At the optB88-vdW on rev-vdW-DF2 geometries level, an ordered monolayer of the alkene C10H20 (Si-H* + R-CH=CH2 → Si-CH2CH2R*, R = octyl) on H-terminated Si(110) (one H per surface Si atom) (remark: this kind of calculation missed its lab check) shows a coverage Γ with the lowest energy per adsorbed molecule (3.19 or 4.79) of 4.79 molecules/nm².
At the r2SCAN level, the 24 In atoms in amorphous In-Ga-Zn-O (In:Ga:Zn = 2:3:1) (quenched, defect-free, sample ID 4) (remark: not checked against measurements; a learned potential made the glass) shows an initial-state In 1s core-level shift (CLS) from the mean binding energy of all In sites, averaged over the 17 with 5 O nearest neighbours of 0.02 eV and an initial-state In 1s core-level shift (CLS) from the mean binding energy of all In sites, averaged over the 6 with 6 O nearest neighbours of -0.06 eV.
At the r2SCAN+rVV10 level, the reaction Ti-O + H2 → Ti-H + H-O of one molecule with one Ti-O bond in non-crystalline SrTiO3 (at one 1.79 Å bond picked for a low transition state, with the attacked Ti bonded to 5 O, and the leaving O to 1 Ti and 3 Sr at angles of 108°, 119° and 131° to the bond, with the molecule beside it, before it reacts) (remark: a learned potential made the glass; other bonds change too) shows a distance between the attacked Ti and the leaving O of 1.94 Å, a r(Ti_attacked–H_mol) for the molecule's attacking atom of 2.26 Å, an interatomic distance between the reacting molecule's attacking H and the migrating H of 0.76 Å and a distance between the leaving-group oxygen and the transferring hydrogen of 2.12 Å.
At the ωB97M-V/C-PCM//B3LYP-D4 level, the aqueous cleavage of the Si-O bond of Si(OH)2-O in the ring Si(OH)2O(SiH2O)4 (a cluster model of SiO2) by HF2⁻ with NH4⁺ (3 additional explicit water molecules, 1 M preassociated etchant, associative pathway) (remark: this method missed its lab check; in ωB97M-V/SMD it lies below a neighboring minimum, so is no barrier from that side) shows a relative free energy of the second transition structure (H transfer) at 25 °C, with the sum of the isolated reactants set to zero of 34.2 kJ/mol.
According to HSE06, O_i point defect near the interface of a-HfO2 on a-InGaZnO4 (0.7 Å into the amorphous InGaZnO4 layer from interface #2, charge-+1 geometry bonded to 1 Hf + 1 In + 1 O, charge--2 geometry bonded to 2 Hf + 1 In) (remark: one site in one model; one charge is only metastable; the glass itself may hold the carrier; this method missed its lab check) has a 0/-1 CTL referenced to the VBM of amorphous InGaZnO4 of 2.94 eV, an energy from the 0/-1 transition level up to the amorphous InGaZnO4 CBM of -0.31 eV, a 0/-1 CTL referenced to the VBM of amorphous HfO2 of 2.40 eV and an energy from the 0/-1 transition level up to the amorphous HfO2 CBM of 3.15 eV.
According to r2SCAN with HSE06 band edges, a Fe interstitial (Fe(i)) in ordered In0.5Al0.5P [P-4m2] (remark: a lower state may be missing) has an E_ZPL (hole capture, initial charge 0) of 1.55 eV, a relaxation energy for hole capture in charge state 0 of 0.28 eV, an avg. phonon energy (h⁺ capture at q = 0) of 27 meV, a Huang–Rhys factor S (lower bound, hole capture, q = 0) of 10.1, a classical barrier height Eb for nonradiative h⁺ capture at q = 0 of 1.47 eV and a free-to-bound emission linewidth at room temperature (hole capture in charge state 0) of 0.29 eV.
At the r2SCAN ΔSCF level, a Ti atom (bonded to 2 O at 1.92 to 2.06 Å, 4 N at 2.01 to 2.64 Å and 1 C at 2.08 Å; bonded to the added C; 0.4 Å outside the electrode's outer plane) at C on N's site (in the electrode's outer plane) in a stack of m-ZrO2(010) with TiN(001) top and bottom electrodes and 5.5 additional O atoms per nm² (remark: atoms' shifts narrowly missed their lab check; one small model of the interface) shows a Ti 2p3/2 BE (vs. EF, calibrated to one measured line) of 456.26 eV and a Ti 2p XPS chemical shift from the mean line of the electrode interior in the defect-free stack of 1.22 eV.
At the ωB97M-V//ωB97X-D3(BJ) level, the gas-phase reaction Hf(CH3)2Cp2 + SiH(NH2)3 → HfH(CH3)2Cp + Si(NH2)3(cyclo[CHCHCHCHCH]) (second reactant: a molecular model of a hydride on nitride; surface modeled: silicon nitride) (remark: not checked against measurements) shows an enthalpy of reaction at 298 K of 176.9 kJ/mol, a reaction Gibbs energy ΔrG at 100 °C and 1 bar of 158.1 kJ/mol, a reaction Gibbs energy ΔrG at 200 °C and 1 bar of 153.7 kJ/mol, a reaction Gibbs energy ΔrG at 300 °C and 1 bar of 149.3 kJ/mol and a reaction Gibbs energy ΔrG at 400 °C and 1 bar of 144.9 kJ/mol.
At the LAK on r2SCAN geometries level, an O atom (bonded to 1 In, 1 Ga and 1 Zn; 2.92 Å from the defect) at an O vacancy holding one H (charge +1; as H on metal; the missing O was bonded to 1 In and 2 Ga; nearest metals Ga at 1.8 Å, In at 2.3 Å, Zn at 2.8 Å, Zn at 2.8 Å and Zn at 3.1 Å) in amorphous In-Ga-Zn-O (In:Ga:Zn = 1:2:1) (remark: such values missed their lab check; a learned potential made the glass) shows an electric quadrupole coupling constant C_Q of the O-17 nucleus of 3.56 MHz.
According to DD-r2SCAN, P on Si's site next to a vacancy of Si in 4H-SiC [P63mc] (in its lowest form at each charge) (remark: the spin is unsure; not checked against measurements) has a lowest principal elastic dipole moment at charge 0 (positive sign: defect expands the lattice) of -1.6 eV, a middle principal value of the elastic dipole tensor Pij at q = 0 (positive = expands the crystal) of -0.2 eV and a largest principal value of the elastic dipole tensor in charge state 0 (positive for lattice expansion) of 1.1 eV.
At the r2SCAN+rVV10 level, the reaction Nb-O + HF → Nb-F + H-O of one molecule with one Nb-O bond in non-crystalline Nb2O5 (one typical bond, r = 1.83 Å, θ(Nb–O–Nb) = 136°, nearest neighbors of attacked Nb: 5 O, of leaving O: 2 Nb) (remark: not checked against measurements; a learned potential made the glass; the search is unsure in glasses with a metal) shows a relative energy ΔE of the reactant complex (free gas + empty glass = 0) of -0.60 eV.
At the transition-state theory on HSE06-D3(BJ)//r2SCAN+rVV10 level, the reaction N-SiH(NMe2)2* + N → N-Si(NMe2)2* + NH (hydrogen abstraction by a radical; following N-H* + SiH(NMe2)3 → N-SiH(NMe2)2* + HNMe2; the grafted Si is bonded to one NH of the surface) on β-Si3N4(0001) with respective NH2 and NH surface densities of 6.0 and 6.0 nm⁻² (simulation box cross-sectional area: 1.50 nm2) (remark: not checked against measurements; the products lie above the transition state) shows a log10 reaction rate (s⁻¹ per free site, from the gas, 1 Torr, 100 °C) of 0.8, a log10 reaction rate (s⁻¹ per free site, from the gas, 1 Torr, 200 °C) of 1.7, a log10 reaction rate (s⁻¹ per free site, from the gas, 1 Torr, 300 °C) of 2.3 and a log10 reaction rate (s⁻¹ per free site, from the gas, 1 Torr, 400 °C) of 2.7.